DFT results

Cd2PbTe3 (space group C2/c)
functional: HSE06
calculated band gap: 0.00 eV

Pt2La3CaSi2 (space group Pm)
functional: r2SCAN
calculated band gap: 0.00 eV

Al4GaInSb2As4 (space group C2/m)
functional: r2SCAN
calculated band gap: 0.00 eV

Na2HCl (space group P4/mmm)
functional: HSE06
calculated band gap: 4.43 eV

GaYI2Cl2 (space group P-1), -1% biaxial strain parallel to (001)
functional: HSE06
calculated band gap: 2.45 eV

K2NiCl5 (space group I4mm)
functional: HSE06
calculated band gap: 1.68 eV

Lu2CN2O2 (space group P63/mmc)
functional: DD-r²SCANH
calculated band gap: 5.97 eV

Cd5ZnBa5 (space group Amm2), -1% biaxial strain parallel to (001)
functional: r²SCAN+SOC
calculated band gap: 0.00 eV